Calculated properties

amorphous Al2O3 with 7.2 F per nm², Cl atom (in BCl2; bonded to B; Cl-B 1.75 Å) of reacted BCl3 (split into BCl2 (on O) and Cl (on Al)), coverage 0.90 per nm² by r2SCAN on r2SCAN+rVV10 geometries (remark: one small patch, and a learned potential made the glass; the surface is metastable, as it has a lower form; other products may be lower) → ground-state partial charge on Cl from Bader analysis -0.70 e, Cl Bader charge (core-hole state, incl. hole charge) 0.07 e, core-hole-induced increase in the adsorbate's Bader electron count (overestimates CT) 0.15
bare Ir(111), Cl atom (bonded to 3 Ir of the surface; one of 2 alike) of reacted SOCl2 (split into OS (on Ir) and 2 × Cl (on Ir)), coverage 0.98 per nm² by r2SCAN on r2SCAN+rVV10 geometries (remark: other products may be lower) → ground-state partial charge on Cl from Bader analysis -0.36 e, Cl Bader charge (core-hole state, incl. hole charge) 0.01 e, core-hole-induced increase in the adsorbate's Bader electron count (overestimates CT) 0.68
clean, distorted cubic TaN(100) surface, Cl atom (bonded to Ta of the surface) of reacted SiH2Cl2 (split into ClH2Si (on Ta) and Cl (on Ta)), coverage 0.65 per nm² by r2SCAN on r2SCAN+rVV10 geometries (remark: the thin slab distorts; the surface is metastable, as it has a lower form; other products may be lower) → ground-state partial charge on Cl from Bader analysis -0.67 e, Cl Bader charge (core-hole state, incl. hole charge) -0.01 e, core-hole-induced increase in the adsorbate's Bader electron count (overestimates CT) 0.41
bare Si(100) slab with p(2×2) dimer buckling, Cl atom (bonded to Hf; one of 2 alike) of intact adsorbed HfCl4, coverage 0.85 per nm² by r2SCAN on r2SCAN+rVV10 geometries (remark: at best metastable, as a reacted form is lower) → ground-state partial charge on Cl from Bader analysis -0.57 e
clean (10-10) surface of GaN, Cl atom (in BCl2; bonded to B; one of 2 alike) of reacted BCl3 (split into BCl2 (on N) and Cl (on Ga)), coverage 1.01 per nm² by r2SCAN on r2SCAN+rVV10 geometries (remark: other products may be lower) → ground-state partial charge on Cl from Bader analysis -0.67 e, Cl Bader charge (core-hole state, incl. hole charge) 0.03 e, core-hole-induced increase in the adsorbate's Bader electron count (overestimates CT) 0.26, range (max − min) of Cl 2p3/2 shifts over like atoms in the initial-state approximation 0.11 eV
clean Mo(110), Cl atom (bonded to 3 Mo of the surface; one of 2 alike) of reacted SiH2Cl2 (split into SiH2 (on Mo) and 2 × Cl (on Mo)), coverage 0.89 per nm² by r2SCAN on r2SCAN+rVV10 geometries (remark: other products may be lower) → ground-state partial charge on Cl from Bader analysis -0.63 e, Cl Bader charge (core-hole state, incl. hole charge) -0.12 e, core-hole-induced increase in the adsorbate's Bader electron count (overestimates CT) 0.55
O(2×2)/Ru(0001) surface with hcp-site O at 1/4 ML coverage, Cl atom (in Cl3Ti; bonded to Ti) of the adsorbed product of the step TiCl4 → TiCl3* + Cl*, coverage 0.99 per nm² by r2SCAN on r2SCAN+rVV10 geometries (remark: the product may have lower forms) → ground-state partial charge on Cl from Bader analysis -0.56 e, Cl Bader charge (core-hole state, incl. hole charge) 0.04 e, core-hole-induced increase in the adsorbate's Bader electron count (overestimates CT) 0.75
amorphous Si3N4 with 4.3 NH2 and 4.3 NH per nm², Cl atom (bonded to Si; accepting an H bond from N; Cl-Si 2.08 Å; one of 2 alike) of intact adsorbed SiHCl3, coverage 0.86 per nm² by r2SCAN on r2SCAN+rVV10 geometries (remark: one small patch, and a learned potential made the glass; the surface is metastable, as it has a lower form) → ground-state partial charge on Cl from Bader analysis -0.75 e, Cl Bader charge (core-hole state, incl. hole charge) 0.01 e, core-hole-induced increase in the adsorbate's Bader electron count (overestimates CT) 0.14